amorphous In-Ga-Zn-O (In:Ga:Zn = 4:1:1), O atom (bonded to 3 In; 2.78 Å from the defect) at an O vacancy holding one H (charge +1; as H on metal; the missing O was bonded to 4 In; nearest metals In at 2.1 Å, In at 2.3 Å, In at 2.5 Å, In at 2.6 Å and Ga at 3.3 Å) by HSE06 on r2SCAN geometries (remark: such values missed their lab check; a learned potential made the glass) → ¹⁷O quadrupolar coupling constant C_Q 5.98 MHz
bare bixbyite Y2O3(111), reaction Y* + 3 HCl(g) + N2H4(g) → Y vacancy holding 3 H + YCl3(N2H4)(g) at a top Y atom (originally bonded to 5 O), 1.94 nm² cell by ωB97M-V//r2SCAN+rVV10 (remark: not checked against measurements) → overall reaction energy, normalized per atom removed -1.60 eV
wurtzite ZnS with Ca on 8.33% of the cation sites, stress-free, one quasi-random Zn44Ca4S48 cell by GGA-PBEsol (remark: not checked against measurements) → piezoelectrically stiffened longitudinal sound velocity along the c axis 5.36 km/s
O vacancy near the interface of ZrO2/SiO2 on Si(001), 0.4 Å into a-SiO2 from interface 3, where SiO2 meets ZrO2 (second interface), neighbours: 1 Si, 2 Zr by r²SCAN (remark: one site in one model; one charge is only metastable; the same calculation in HSE06 missed its lab check) → thermodynamic transition level ε(+2/0) relative to the Si valence band maximum -0.38 eV
surface step [AlH2(Me-amd)]_ads → [AlH2]_ads + [Me-amd]_ads on the Co(0001) facet, Me-amd: N,N'-dimethylacetamidinate by rev-vdW-DF2 (remark: this method missed its lab check; only an estimate, as no saddle converged; a reactant or product has no intact minimum; further bonds break past the saddle) → energy barrier for the surface reaction from the adsorbed initial state 1.32 eV, apparent activation barrier, referenced to the gas-phase reactant -1.00 eV
monoclinic HfO2(001) between TaN(001) electrodes, Ta atom (bonded to 5 N at 2.06 to 2.38 Å; 2.1 Å from the defect's centre; in the electrode's outer plane) at an O vacancy (1.9 Å into the monoclinic HfO2(001) from the electrode's outer plane) in a stack by r2SCAN ΔSCF (remark: atoms' shifts narrowly missed their lab check; one small model of the interface; the stack has a lower, rebuilt form; atoms move off their sites) → defect-induced shift in the Ta 4f binding energy of the same atom -0.29 eV
hydrogen interstitial (H_i) in a-In-W-Zn-O with In:W:Zn = 3:1:2, 155-atom supercell, sample 2 by r²SCAN (remark: a learned potential made the glass; not checked against measurements; the RPA puts such levels lower in energy) → charge transition level ε(+1/-1) below the CBM using the lowest-energy site of each charge state (-1 state restricted to the hydride) -0.43 eV, defect level +1/-1 below E_C (positive = below the CBM), with each charge state at its minimum-energy site 0.00 eV
cubic diindium trioxide, Cd at the In position, charge +1, spin 1, on the In site with 6 O at a mean 2.19 Å, about C2 symmetry, nucleus: Cd with 6 O at 2.15 to 2.36 Å, part of the defect, 2.34 Å from the atom with the most spin by DD-PBE0 on HSE06 geometries (remark: a lower, rearranged state exists; the isotropic part lacks core polarization) → isotropic hyperfine parameter a(¹¹¹Cd) 387 MHz, b(¹¹¹Cd) [A∥ = a + 2b] 8.55 MHz
HfN(100) surface carrying 19.6 adsorbed fluorine atoms per nm², with no adsorbates beforehand, reaction 1/2 F2(g) → F(surface), 0.81 nm² supercell by RPBE//r2SCAN+rVV10 (remark: not checked against measurements; a rebuilt layer, which a real surface needn't reach; the slab may be too thin) → average ΔE of reaction over the coverage range from zero to the present coverage -4.41 eV, incremental reaction energy, averaged from 14.7 per nm² up to this coverage -4.45 eV
Si-Si bond-cleavage reaction of SiF3-SiH2PH2 with OH⁻ in aqueous medium (P-doped Si cluster model), microsolvated by 3 extra waters, 1 mol/L etchant, associative route, not the most favorable path found by ωB97M-V/SMD//B3LYP-D4 (remark: this method missed its lab check; rough, as a constrained structure stands in for a saddle) → maximum Gibbs energy rise from the reactants or any minimum to a later transition state at 25 °C 68.5 kJ/mol
SiH3CH3 adsorbed on Si-terminated IrSi(011) (axes b < a < c) precovered with 4.4 PF3 per nm², supercell area of 1.57 nm² by r2SCAN+rVV10//rev-vdW-DF2 (remark: the same calculation in rev-vdW-DF2 missed its lab check on clean surfaces; it may split as it lands) → adsorption energy penalty vs. the clean surface (positive = weaker binding) 0.19 eV
step HCOOH* → HCOO* + H* on DMBD-precovered Ru(10-15) (1.2 DMBD/nm²), 1.69 nm² cell, dmbd: 2,3-dimethylbutadiene by harmonic transition-state theory on optB88-vdW//rev-vdW-DF2 (remark: the same calculation in rev-vdW-DF2 missed its lab check on clean surfaces' barriers; an adsorbed state may be short-lived) → log₁₀ of the forward rate constant k_f (s⁻¹) at 200 °C 10.8, log₁₀ of the forward rate constant k_f (s⁻¹) at 300 °C 11.4, log₁₀ of the forward rate constant k_f (s⁻¹) at 400 °C 11.8
a single Cu adatom on Ag(111) under 3% of biaxial tension by transition-state theory on PBEsol with r2SCAN+rVV10's prefactor (remark: not checked against measurements) → surface-diffusion hop rate per path, lowest-barrier direction, 25 °C 6.9e+10 s⁻¹
zircon-type hafnium(IV) silicate, defect pair of La at the Hf position and Ti at the Hf position, charge -1, atom: Ti with 8 O at 1.96 to 2.69 Å, part of the defect by PBEsol ΔSCF on r2SCAN geometries (remark: such values missed their lab check, which had only other elements) → Ti 2p XPS chemical shift vs. Ti on the Hf site (q = 0) -0.28 eV
monoclinic hafnium(IV) oxide, defect pair of Al at the Hf position and Al at the Hf position, total spin moment of 1 μB in the +1 charge state and 0 μB in the 0 charge state by HSE (remark: the same atoms are lower as another defect) → trap level E_t − E_v (+1/0) 0.91 eV, trap depth E_c − E_t (+1/0) 4.81 eV
amorphous In-Zn mixed oxide with a molar In-to-Zn ratio of 2:1, O atom (bonded to 3 In at 2.04 to 2.15 Å), pristine structure from quench run 3 by r2SCAN with semicore states (remark: such values missed their lab check; a learned potential made the glass) → ¹⁷O quadrupolar coupling constant C_Q 2.74 MHz
reaction AlH3(N(CH3)3)* → AlH3* + N(CH3)3* on Al-terminated γ-TiAl(110) precovered with 8.8 Cl per nm², supercell area of 1.37 nm² by RPBE//rev-vdW-DF2 (remark: the layer has a lower arrangement that the search missed; the surface itself rearranges; counts from the reactant's rearranged layer; the search may have missed a lower arrangement of the layer; may include a further rebuilding of the surface; the layer is metastable; only an estimate, as no saddle converged) → apparent activation barrier, referenced to the gas-phase reactant 0.09 eV, TS energy shift, covered minus clean surface, gas-referenced 0.30 eV
amorphous In-Ga mixed oxide with a molar In-to-Ga ratio of 2:1, O atom (bonded to 1 In and 3 Ga; to 3 Ga without the defect; 3.87 Å from the defect) at an O vacancy holding two H (charge 0; as two H on metals; the missing O was bonded to 2 In and 2 Ga; nearest metals In at 1.9 Å, Ga at 2.1 Å, In at 2.1 Å, Ga at 2.9 Å and Ga at 3.4 Å) by LAK on r2SCAN geometries (remark: such values missed their lab check; a learned potential made the glass; includes a lasting rearrangement of the glass) → ¹⁷O quadrupolar coupling constant C_Q 3.21 MHz
elementary step CH3CH2OH* + F* → CH3CH2O* + HF* on Pt(111) by RPBE//rev-vdW-DF2 (remark: not checked against measurements) → reaction energy E_rxn, non-interacting separate adsorbates 0.06 eV
Zn-doped 4H-SiC (P6₃mc, 1.3×10²¹ cm⁻³, 2.78% of Si sites substituted), neutral dopant in a periodic supercell, hexagonal site with 4 C neighbors, undoped r2SCAN lattice parameters, 3m site symmetry, without SOC by HSE06 on r2SCAN geometries (remark: not checked against measurements; another form is close in energy, and other methods may prefer it) → net magnetic moment per dopant 2 μ_B, Zn local moment 0.17 μ_B, magnetic moment on the neighbours of Zn 0.73 μ_B
amorphous In-Zn mixed oxide with a molar In-to-Zn ratio of 5:1, In atom (neighbours O at 2.02, 2.14, 2.23 and 2.36 Å; H at 1.75 Å; nearest metal In at 3.16 Å; 1.75 Å from the defect) at an O vacancy with one H 2.1 Å away (charge -1; as H on metal; the missing O was bonded to 3 In; the metals nearest to the vacant site are In at 1.7 Å, In at 1.8 Å, In at 2.2 Å, In at 3.6 Å and In at 3.9 Å) by r²SCAN (remark: such values missed their lab check, which had only other elements; a learned potential made the glass; the structure isn't a minimum in HSE06; metals trap two of the electrons, and in HSE06 such forms are almost never as stable as charge +1) → ¹¹⁵In quadrupolar coupling constant C_Q -417 MHz, quadrupolar asymmetry parameter η_Q 0.67
tungsten diffusion along the Σ9 (114)[1-10] symmetric tilt grain boundary in bcc Mo by RPBE (remark: the same calculation in r2SCAN missed its lab check) → sum of migration energy along [1-10] and any defect formation energy 2.47 eV, sum of migration energy along [22-1] and any defect formation energy 2.57 eV, activation energy in the easiest direction minus the bulk value -1.74 eV, effective boundary activation energy with segregation, Q_gb + E_seg, minus the bulk activation energy (lowest-Q direction) -1.74 eV
gallium monophosphide, K at the Ga position by r²SCAN → nearest-neighbour K–P distance, charge state 0 2.78 angstrom, displacement of K from the lattice site in charge state 0 1.21 angstrom, nearest-neighbour K–P distance, charge state -1 2.70 angstrom, displacement of K from the lattice site in charge state -1 1.08 angstrom, nearest-neighbour K–P distance, charge state -2 2.73 angstrom, displacement of K from the lattice site in charge state -2 0.96 angstrom
reaction SiH4* → SiH3* + H* on Ni-terminated δ-Ni2Si(100) (axes b < a < c) precovered with 2.9 PF3 per nm², supercell area of 1.05 nm² by harmonic transition-state theory on rev-vdW-DF2 (remark: this method missed its lab check on clean surfaces' barriers; the layer rearranges into a higher form than its reference, and a lower one may exist) → log10 of the reverse rate coefficient in s⁻¹ per surface site at 300 °C, for unit coverages of the reacting species 10.7